We ran r2SCAN meta-GGA on a (100)-oriented surface of TiPdAu2 [Pmmn] (4.7 Å slab) and found that its N(E) within ~0.2 eV of EF is 0.607 states/eV per atom.
We ran HSE06 hybrid DFT on lead substituting for tin (PbSn) (site 3 of 3) in Sn3Ge2Si7 [P3m1] (sublattice concentration 1/9) and found that its calculated largest spacing between adjacent energy levels near the Fermi level is 0.620 eV and its calculated ε(lowest unoccupied) − ε(highest occupied) is 0.620 eV.
When RuPtO4 [P2_1/c] is calculated with optB86b-vdW, the N(E) within ~0.4 eV of EF is 0.488 states/eV per atom.
We ran r2SCAN meta-GGA on the (100) surface of Rh8Co [I4/mmm] (8.0 Å film) (remark: not the ground state) and found that its average nearest-neighbour interatomic distance is 2.564 Å, its distance between the top and bottom atomic planes of the slab is 6.499 Å and its min. internuclear distance is 2.534 Å.
We ran HSE06 hybrid DFT on CsTl2NbTe4 [I-42m] and found that its unit-cell edge length a is 8.403 Å, its c is 9.373 Å, its density ρ is 5.746 g/cc, its average nearest-neighbour interatomic distance is 2.966 Å and its min. internuclear distance is 2.605 Å.
We ran DFT-LDA on a sheet of AuNbS3 [P21/m] (2 layers) and found that its electron affinity χ is 5.70 eV.
We ran MS-PBEl on a (001)-oriented surface of Sr2Au [Pnnm] (6.7 Å slab) (remark: doubtful: it includes the strain energy of another functional's geometry) and found that its E_surf is 0.50 J/m^2.
When a neutral In vacancy (site 4 of 8) in In8N5As3 [P3m1] (48-atom cell) is calculated with DFT (PBEsol), the N(E) within ~0.4 eV of EF is 0.141 states/eV per atom.